First-principles data

Calculations on CePt2Zn3 (space group P6/mmm) (-3% biaxial strain in the (0001) plane) with r2SCAN meta-GGA yield a DOS near EF (about ±0.2 eV) of 1.115 states/eV per atom, a spin polarisation near the Fermi level of 52.79 % and a maximum local spin moment of 0.491 μB. Calculations on SeO2 (space group P212121) with HSE06+D3 yield a distance from O to its farthest first-shell neighbor of 1.841 Å. With r2SCAN meta-GGA, we obtain for monoclinic Cu2SiSe3 (space group P2_1/c) a calculated Eg of 1.11 eV. Calculations on orthorhombic intermetallic CoIn2 (space group Cmc2_1) (under 7.5 GPa pressure) with r²SCAN+SOC (remark: doubtful: it includes the strain energy of another functional's geometry) yield an enthalpy difference with respect to the Fddd structure of 113.2 meV atom⁻¹.